{"compound": "Tl3MnCr2S6 (thallium manganese chromium sulfide)", "space_group": "C2/m, No. 12", "method": "r²SCAN", "average QTAIM charge of Tl [e]": 0.59, "average QTAIM charge of Mn [e]": 1.34, "average QTAIM charge of Cr [e]": 1.41, "average QTAIM charge of S [e]": -0.99}
{"compound": "CsAgBiCl6", "space_group": "C2", "method": "r2SCAN+rVV10", "shortest Ag–Cl bond length [Å]": 2.46, "shortest Bi–Cl bond length [Å]": 2.61, "shortest Cs–Cl bond length [Å]": 3.41}
{"compound": "Sr2Rh2ZnIn", "space_group": "Ibam", "method": "r²SCAN", "average QTAIM charge of Sr [e]": 1.27, "average QTAIM charge of Rh [e]": -1.44, "average QTAIM charge of Zn [e]": 0.11, "average QTAIM charge of In [e]": 0.25}
{"compound": "intermetallic CaHfRh", "space_group": "P4/nmm, No. 129", "method": "r²SCAN", "ε″ (interband, 0.5 eV)": 28, "ε″ (interband, 0.75 eV)": 16, "ε″ (interband, 1 eV)": 14, "ε″ (interband, 1.25 eV)": 22, "ε″ (interband, 1.5 eV)": 25, "ε″ (interband, 2 eV)": 15}
{"compound": "B1 La1 N1 Pd1", "space_group": "P4/nmm, No. 129", "method": "r²SCAN", "unscreened Drude plasma frequency ħω_p [eV]": 4.67, "smallest principal value of unscreened ħω_p [eV]": 4.48, "lowest volume plasmon energy Ep [eV]": 12.78, "LSPR quality factor −ε′/ε″ (λ = 633 nm)": 0.20, "αs (opaque sample) [%]": 49, "visible light transmission (VLT) through a 10 nm film [%]": 63}
{"compound": "C2 Fe1 O6 Zn1", "space_group": "P-1, No. 2", "method": "r2SCAN+U", "modulus of elasticity in shear [GPa]": 49.9, "tensile modulus [GPa]": 133, "Poisson's ratio": 0.33, "crystal density [g/cm^3]": 4.19, "modulus of hydrostatic compression [GPa]": 124, "universal elastic anisotropy index": 0.68}
{"compound": "Zr4InSnC2", "space_group": "P-6m2", "method": "r²SCAN", "ε″ (interband, 3 eV)": 13, "ε″ (interband, 5 eV)": 12}
{"compound": "Tl2AgVBr6 (thallium silver vanadium bromide)", "space_group": "P-1, No. 2", "method": "r2SCAN+U+rVV10", "energy above the ground-state hull [meV per atom]": 17, "crystal density [g/cm^3]": 6.02, "ΔEf with SOC [eV per atom]": -0.840}
{"compound": "F5 Mo1 O1 Tl2", "space_group": "I4mm, No. 107", "method": "r2SCAN+U+rVV10 shifted to the HSE06 gap", "E_onset (direct absorption, α = 1/μm) [eV]": 3.24, "theoretical onset–gap separation (E_onset − E_gap) [eV]": 0.12, "E_onset (direct absorption, α = 10/μm) [eV]": 4.67, "direct contribution to the absorption coefficient at 589 nm [per μm]": 0.00, "ideal solar cell efficiency for a 0.5 μm thick absorber with direct absorption only [%]": 0.7}
{"compound": "MgGaCrO4 (magnesium gallium chromium oxide)", "space_group": "P4122, No. 91", "method": "r2SCAN+U", "O 2p orbital occupancy per atom": 5.1, "DOS-weighted average of E − E_VBM over occupied O 2p states [eV]": -3.18}
{"compound": "intermetallic MgZr2Cu6", "space_group": "P6/mmm, No. 191", "method": "r²SCAN", "width of the hyperbolic region [eV]": 0.00, "mean interband ε″ (800–2500 nm)": 51}
{"compound": "Ti3Zn2Al", "space_group": "P4/mmm", "method": "r²SCAN", "mean atomic volume [Å3/atom]": 16}
{"compound": "Fr2NpO3 (francium neptunium oxide)", "space_group": "Cmc21, No. 36", "method": "r2SCAN+rVV10", "mean atomic volume [Å3/atom]": 24}
{"compound": "Sr3Ir2O7 (strontium iridium oxide)", "space_group": "P2/c, No. 13", "method": "r²SCAN", "stiffness coefficient c44 [GPa]": 93.4, "stiffness coefficient c55 [GPa]": 57.2, "stiffness coefficient c66 [GPa]": 34.2, "stiffness coefficient c15 [GPa]": 20.4, "stiffness coefficient c25 [GPa]": -11.6, "stiffness coefficient c35 [GPa]": -0.4}
{"compound": "VF4", "space_group": "C2/m", "method": "r2SCAN+U+rVV10", "magnetic transition temperature (MFA) [K]": 40, "Weiss constant θ [K]": 40}
{"compound": "Fe1 Mg7 O16 Si4", "space_group": "P-1, No. 2", "method": "r2SCAN+U", "stiffness coefficient c24 [GPa]": -0.6, "stiffness coefficient c25 [GPa]": -0.7, "stiffness coefficient c26 [GPa]": -1.7, "stiffness coefficient c34 [GPa]": 0.7, "stiffness coefficient c35 [GPa]": 1.3, "stiffness coefficient c36 [GPa]": -1.1}
{"compound": "CaCu2SiSe4", "space_group": "I-42m", "method": "r²SCAN", "electron effective mass m* [m_0]": 0.20}
{"compound": "SrAgBiF6", "space_group": "P42nm", "method": "r²SCAN", "Ag 4d orbital occupancy per atom": 10, "DOS-weighted average of E − E_VBM over occupied Ag 4d states [eV]": -0.79, "Bi 6s orbital occupancy per atom": 1.9, "DOS-weighted average of E − E_VBM over occupied Bi 6s states [eV]": -8.23, "Bi 6p orbital occupancy per atom": 0.9, "DOS-weighted average of E − E_VBM over occupied Bi 6p states [eV]": -5.11}
{"compound": "IrZnB (iridium zinc boride)", "space_group": "P21/m, No. 11", "method": "r²SCAN", "intensity reflection coefficient at 450 nm [%]": 43, "intensity reflection coefficient at 550 nm [%]": 49, "intensity reflection coefficient at 633 nm [%]": 49, "intensity reflection coefficient at 650 nm [%]": 49}
{"compound": "CaCu4As2 (calcium copper arsenide)", "space_group": "R-3m, No. 166", "method": "r²SCAN", "bulk modulus B0 [GPa]": 90}
{"compound": "H2 K1 O4 P1", "space_group": "P2/c, No. 13", "method": "r²SCAN", "shortest H–O bond length [Å]": 0.99, "shortest P–O bond length [Å]": 1.49, "shortest K–O bond length [Å]": 2.60}
{"compound": "Mg2In6Ga", "space_group": "C2/m", "method": "r²SCAN", "In 5s orbital occupancy per atom": 1.3, "DOS-weighted average of E − EF over occupied In 5s states [eV]": -5.02, "In 5p orbital occupancy per atom": 2.0, "DOS-weighted average of E − EF over occupied In 5p states [eV]": -3.40, "Ga 4s orbital occupancy per atom": 1.4, "DOS-weighted average of E − EF over occupied Ga 4s states [eV]": -5.79}
{"compound": "B1 Ba1 Bi1 S4", "space_group": "C2/m, No. 12", "method": "r²SCAN", "crystal density [g/cm^3]": 4.50}
{"compound": "Hf6AuAs2 (hafnium gold arsenide)", "space_group": "P-62m, No. 189", "method": "r²SCAN", "product of resistivity and electron mean free path along the least favourable axis [×10⁻¹⁶ Ω m²]": 56.5}